Calculated properties

## CsRb3H4Po4 [Imm2]
GAM results
volume: 38 Å³ per atom

## Zr4InGeN2 [P-6m2]
PET-OMat-S (machine-learned potential) results
shear modulus (Hill average): 70.37 GPa
Young's modulus (Hill average): 179.9 GPa
elastic constant C11: 217.6 GPa
elastic constant C12: 97.28 GPa
elastic constant C13: 92.22 GPa
elastic constant C33: 218.1 GPa

## Nb6As5P [P-62m]
MS0 results
density of states within about 0.4 eV of the Fermi level: 0.275 states/eV per atom

## BaLaCuO4 [I4mm], +2% biaxial strain in the (001) plane
r²SCAN results
volume: 14 Å³ per atom